| Formula | System | Theory | Remark | Ni 2p3/2 core-level binding energy relative to EF (calibrated against one experimental peak) [eV] |
|---|---|---|---|---|
| clean NiSi(010) (Pnma setting, b the shortest axis) | surface Ni atom (bonded to 4 Si, and to Cl and W of the adsorbate; 0.2 Å above the adsorbate-free surface's top heavy atom) beside intact adsorbed WCl5, coverage 0.89 per nm² | PBEsol ΔSCF on r2SCAN+rVV10 geometries | its lab check passed, but had no case like this; the thin slab distorts; the surface is metastable, as it has a lower form; its calibration, in a metal, may not carry over; at best metastable, as a reacted form is lower | 852.92 |